hcp aluminum in P63/mmc by vdW-DF3-opt1 -> mean density of states in a window of roughly ±0.4 eV centred on EF 0.421 states/eV per atom
orthorhombic CsNaC2 in Pbcm, neutral vacant carbon site (5-fold site), 32-atom host supercell by r²SCAN (remark: doubtful: differences from other cells or methods may come from unequal k-meshes, smearings or other settings) -> largest single-site spin moment (m_max) 1.464 Bohr magnetons
hexagonal Ca5Ir3O12 in P-62m by SevenNet-l3i5 (machine-learned potential) -> K0 108 GPa
CoAgAl in I4mm by r2SCAN+rVV10 -> mean density of states in a window of roughly ±0.2 eV centred on EF 0.448 states/eV per atom, average electron speed at the Fermi level 4.663 10⁵ m/s
monoclinic Ti4S6TeSe in Cm by optB88-vdW -> mean density of states in a window of roughly ±0.4 eV centred on EF 0.320 states/eV per atom
InSn2Te3 in P-3m1, (11-20) surface, 6.6 Å film by HSE06 (remark: doubtful: it includes the strain energy of another functional's geometry) -> surface energy per unit area 0.31 J m-2
AgCuAl in P21/m, (010) surface, 8.8 Å film by r²SCAN -> work function Φ 4.64 eV
monoclinic SnSi3 in Cm by PBEsol -> average volume per atom 25.2 Å³/atom
monoclinic Sc5SeS5 in C2/m, (100) slab, t_film = 5.5 Å by v2-sregTM -> work function Φ 3.55 eV
trigonal Cs2PbF6 in P-3m1, (11-20) slab, t_film = 6.4 Å by PET-MAD-S 1.6+D3(BJ) (machine-learned potential) -> surface energy per unit area 0.41 J m-2
tetragonal La4PdZn in P4/mcc, gold on the palladium site, site fraction 1/4 by PBEsol -> energy of substitution 0.06 eV
hexagonal MgPt2Ga in P63/mmc, neutral carbon interstitial defect, 32-atom host supercell by PBEsol -> mean density of states in a window of roughly ±0.4 eV centred on EF 0.340 states/eV per atom
CeRh2Ge2 in I4/mmm, (100) surface, 8.2 Å film by HISS -> net magnetic moment μ 0.21 μB/atom
monoclinic Mo6MnTe6 in C2/m by r²SCAN (remark: not the ground state) -> mean density of states in a window of roughly ±0.4 eV centred on EF 0.181 states/eV per atom, spin polarisation of the electronic states near the Fermi level -16.62 %, largest single-site spin moment (m_max) 4.424 Bohr magnetons
Cu2ZnI4 in I-42m, (101) surface, 21.3 Å film by r2SCAN+D3(BJ)-ATM -> surface energy per unit area 0.21 J m-2
cubic ZrRuIrAl in F-43m, (110) slab, t_film = 4.4 Å by PBEsol -> work function Φ 4.28 eV
tetragonal AgZnTe2 in I-42d, (110) slab, t_film = 8.8 Å by HSE06 -> work function Φ 5.64 eV
tetragonal BaCo2P4 in I4/mmm by r²SCAN -> mean density of states in a window of roughly ±0.4 eV centred on EF 0.581 states/eV per atom
CaTi2Ga4 in I4/mmm, (100) surface, 10.2 Å film by LDA -> calculated bandgap energy 0.00 eV
Ga2AlAs3 in C2, Si substituting for As (site 2 of 3), 1 in 24 by PET-OMat-S (machine-learned potential) -> energy of substitution 1.18 eV
Ru5Al6 in C2/m, Ni substituting for Al (13-fold site), 1 in 18 by PBEsol -> energy of substitution 1.82 eV
rhombohedral Ba2AuN in R-3m, (11-20) slab, t_film = 18.0 Å by HSE12s+SOC -> VBM depth below vacuum 2.95 eV
hexagonal strontium telluride (SrTe) in P63/mmc, (11-20) slab, t_film = 11.5 Å by optPBE-vdW -> VBM depth below vacuum 4.74 eV
orthorhombic Zr4N in Cmce, (110) slab, t_film = 5.6 Å by LDA (remark: doubtful: it includes the strain energy of another functional's geometry) -> surface energy per unit area 2.35 J m-2
copper (Cu), substitutional beryllium, 1.85% Be substitution by r²SCAN -> cell parameter a 3.571 Å, average nearest-neighbor distance at the 12-coordinate dopant site 2.493 Å, relative change in volume per atom -0.412 %
orthorhombic Ag5Au3Al6 in Amm2 by SevenNet-0 (machine-learned potential) -> highest Gamma-point phonon wavenumber of the calculated cell 276.2 cm^-1
monoclinic MgPb5SSe5 in P2/m, arsenic on the selenium site (next to 6 Pb), site fraction 1/10 by vdW-DF2 (remark: doubtful: it includes the strain energy of another functional's geometry) -> energy of substitution 1.92 eV
rhombohedral Hf2WTiC4 in R3m, oxygen on the carbon site (next to 3 Hf and 3 W), site fraction 1/16 by HSE06 -> mean density of states in a window of roughly ±0.4 eV centred on EF 0.160 states/eV per atom
NaAg5As2S8 in Pm by PBEsol -> orientationally averaged effective hole mass (harmonic average) 0.272 mₑ, median optical excitation energy 3.798 eV, ΔE_mix vs. Pmn21 Ag3AsS4 and Pmn21 Na3AsS4 -3.873 meV/atom
monoclinic NiTeO4 in P21/c, fluorine on the oxygen site (next to 2 Ni and 1 Te), site fraction 1/24 by PBEsol+DMFT -> largest screened d-shell local moment in the paramagnetic phase 1.864 Bohr magnetons, max. instantaneous d moment 1.905 Bohr magnetons
orthorhombic Ta3Pd in Cmmm, (100) slab, t_film = 5.2 Å by r2SCAN+SOC -> work function Φ 3.92 eV
trigonal Ga3Al5N7P in P3m1, neutral phosphorus-on-gallium antisite defect (site 3 of 3), 48-site supercell, all Δμ = 0 relative to the elemental phases by PET-MAD-S 1.6 (machine-learned potential) (remark: doubtful) -> defect formation enthalpy ΔHf 2.89 eV